Computed values

Calculations on W in an interstitial position in diamond (carbon) with HSE06 (remark: a lower state may be missing; not converged with the cell's size; this method missed its lab check on levels) yield a photoluminescence linewidth at 300 K for recombination of a conduction-band electron with the defect in charge state +1 of 0.50 eV.

Calculations on W in an interstitial position in ferroelectric lithium metatantalate (No. 161) with HSE06 (remark: a lower state may be missing; an unsure finite-size correction; the guest may have taken a host atom's site; this method missed its lab check on levels) yield a free-to-bound emission linewidth at 300 K (hole capture in charge state +5) of 0.76 eV.

Calculations on interstitial W in CaF2 (Fm-3m) with DD-RSH-CAM (remark: a lower state may be missing; this method missed its lab check on levels) yield a photoluminescence linewidth at 300 K for recombination of a conduction-band electron with the defect in charge state +4 of 0.85 eV.

Calculations on a Ni atom occupying a Si lattice site in 4H-carborundum (site 2b, first coordination shell 4 × C, average site–C distance 1.89 Å) with HSE06 (remark: this method missed its lab check on levels) yield a free-to-bound emission linewidth at 300 K (hole capture in charge state -2) of 0.40 eV.

With DD-RSH-CAM, we obtain for Sb on Se's site in Zn4SeS3 (P-43m) (an ordered alloy) (remark: this method missed its lab check on levels) a photoluminescence linewidth at 300 K for recombination of a conduction-band electron with the defect in charge state 0 of 0.38 eV.

Calculations on As on Al's site in AlSb (F-43m) with DD-RSH-CAM yield a photoluminescence linewidth at 300 K for recombination of a conduction-band electron with the defect in charge state +1 of 0.20 eV.

With HSE06, we obtain for Re on Mo's site in 2H-MoSe2 (P63/mmc) a free-to-bound emission linewidth at 300 K (hole capture in charge state 0) of 0.24 eV.

Calculations on a Ge atom occupying a Se lattice site in zinc-blende ZnSe with HSE06 yield a free-to-bound emission linewidth at 300 K (hole capture in charge state -1) of 0.36 eV.

With DD-RSH-CAM, we obtain for N in an interstitial position in ferroelectric orthorhombic zirconium oxide (remark: a lower state may be missing; this method missed its lab check on levels) a free-to-bound emission linewidth at 300 K (hole capture in charge state -1) of 0.81 eV.

With HSE06, we obtain for a Mo atom occupying an Al lattice site in ScAl₇N₈ (No. 8) (ordered alloy, Wyckoff position 2a, coordinated by 4 N at an average distance of 1.91 Å) a free-to-bound emission linewidth at 300 K (hole capture in charge state 0) of 0.64 eV.

With DD-RSH-CAM, we obtain for Ti in an interstitial position in B-niobia (remark: a lower state may be missing; this method missed its lab check on levels) a free-to-bound emission linewidth at 300 K (hole capture in charge state +3) of 0.79 eV.

With DD-RSH-CAM, we obtain for Y on Al's site in InAl7N8 (Cm) (an ordered alloy, on the 2a site with 4 N neighbours at a mean 1.91 Å) a photoluminescence linewidth at 300 K for recombination of a conduction-band electron with the defect in charge state +1 of 0.54 eV.

Calculations on Si on P's site in zinc-blende InP (F-43m) with DD-RSH-CAM (remark: a charge may not be stable; this method missed its lab check on levels) yield a photoluminescence linewidth at 300 K for recombination of a conduction-band electron with the defect in charge state 0 of 0.23 eV.

With DD-RSH-CAM, we obtain for a N atom occupying an O lattice site in alpha-aluminium oxide (No. 167) (remark: this method missed its lab check on levels) a photoluminescence linewidth at 300 K for recombination of a conduction-band electron with the defect in charge state 0 of 0.89 eV.

With HSE06, we obtain for a Na atom occupying a Mg lattice site in MgO (magnesia) (No. 225) (remark: not checked against measurements) a photoluminescence linewidth at 300 K for recombination of a conduction-band electron with the defect in charge state 0 of 0.64 eV.

With HSE06, we obtain for interstitial N in In4AsP3 (P-43m) (an ordered alloy) (remark: a lower state may be missing; this method missed its lab check on levels) a photoluminescence linewidth at 300 K for recombination of a conduction-band electron with the defect in charge state +1 of 0.30 eV.

Calculations on a Zn atom occupying an Al lattice site in wurtzite aluminium nitride (No. 186) with HSE06 (remark: a lower state may be missing; not checked against measurements) yield a photoluminescence linewidth at 300 K for recombination of a conduction-band electron with the defect in charge state 0 of 0.54 eV.

With DD-RSH-CAM, we obtain for a Cu atom occupying a Si lattice site in zinc-blende GeSi (No. 216) (remark: a lower state may be missing; this method missed its lab check on levels) a photoluminescence linewidth at 300 K for recombination of a conduction-band electron with the defect in charge state 0 of 0.21 eV.

With HSE06, we obtain for a Ti atom occupying an Al lattice site in GaAl₇N₈ (No. 8) (chemically ordered alloy, 4b site, 4 N neighbors, mean bond length 1.89 Å) (remark: this method missed its lab check on levels) a free-to-bound emission linewidth at 300 K (hole capture in charge state 0) of 0.64 eV.

With HSE06, we obtain for Cr on Si's site in Si2ON2 (Cmc21) (remark: this method missed its lab check on levels) a free-to-bound emission linewidth at 300 K (hole capture in charge state -1) of 0.79 eV.

Calculations on a Sc atom occupying a Mg lattice site in tetragonal magnesium difluoride with HSE06 (remark: this method missed its lab check on levels) yield a free-to-bound emission linewidth at 300 K (hole capture in charge state 0) of 0.83 eV.

With DD-RSH-CAM, we obtain for an As atom occupying a S lattice site in sphalerite (zinc(II) sulfide) (remark: this method missed its lab check on levels) a photoluminescence linewidth at 300 K for recombination of a conduction-band electron with the defect in charge state 0 of 0.41 eV.

With HSE06, we obtain for a La atom occupying a B lattice site in h-boron nitride (No. 194) (remark: the carriers may be the host's own) a photoluminescence linewidth at 300 K for recombination of a conduction-band electron with the defect in charge state +1 of 0.70 eV.

With HSE06, we obtain for Ni in an interstitial position in zinc-blende ZnTe (remark: a lower state may be missing; this method missed its lab check on levels) a free-to-bound emission linewidth at 300 K (hole capture in charge state 0) of 0.29 eV.